Compound  Space group  Method  Magnetization M [μB per atom]
orthorhombic OsTiSi  Ima2  DFT (PBE)  0.00